4H-SiC, defect pair of antisite Si on the C sublattice and O in an interstitial position (Si<sub>C</sub>–O<sub>i</sub>), 4H polytype, charge +1, spin 1/2, on the quasi-cubic site of C, about C1 symmetry, nucleus: C with 4 Si at 1.89 to 1.91 Å, 2.88 Å from the atom with the most spin
functional: DD-PBE0 on HSE06 geometries
remark: this charge is never the stable one
isotropic ¹³C hyperfine coupling constant: 81.2 MHz
axial component b of the carbon-13 hyperfine tensor (A∥ = a + 2b): 13.9 MHz
spin-up minus spin-down electron count in the atom's Voronoi cell: 0.149 electrons

diamond (C), Ru on a lattice site (Ru<sub>C</sub>), charge -1, spin 1/2, about C3v symmetry, nucleus: C with 3 C at 1.49 to 1.50 Å and 1 Ru at 1.81 Å, 1.81 Å from the atom with the most spin
functional: PBEsol on HSE06 geometries
isotropic ¹³C hyperfine coupling constant: 63.2 MHz
axial component b of the carbon-13 hyperfine tensor (A∥ = a + 2b): 23.4 MHz
spin-up minus spin-down electron count in the atom's Voronoi cell: 0.194 electrons